DFT results

formula & symmetry & case & functional & remark & top optical phonon [cm-1] & experiment \\
\hline
ZnBi2SnO6 & R3 & - & DFT (PBEsol) & without LO-TO splitting & 608 & - \\
15R-carborundum & R3m & under biaxial strain of -1% in the (0001) plane & DFT (PBEsol) & without LO-TO splitting & 934 & unstrained SiC (15R, R3m): highest zone-centre phonon = 965 cm⁻¹ (Raman) \\
GaAl4P4As & R3m & at 2 GPa & r2SCAN meta-GGA & without LO-TO splitting & 488 & - \\
V2SiN2S2 & P-6m2 & -2.4% biaxial strain in (0001), no Poisson relaxation & DFT (PBE) & without LO-TO splitting & 992 & - \\
niobium(III) nitride & Fm-3m & - & PBE+rVV10L & without LO-TO splitting & 391 & - \\
titanium disilicide & Immm & - & DFT (PBEsol) & without LO-TO splitting & 315 & - \\
CoCu & P4/nmm & - & PET-OMat-S (machine-learned potential) & without LO-TO splitting & 274 & - \\
Ca2ZnO3 & Immm & - & MACE-MPA-0 (machine-learned potential) & without LO-TO splitting & 448 & - \\